{"formula": "TiCo5S6", "sg": "P-31m", "xc": "WC", "remark": "doubtful: it includes the strain energy of another functional's geometry", "energy relative to the composition-weighted average of TiS and CoS in their P63/mmc forms [meV/atom]": 24.50}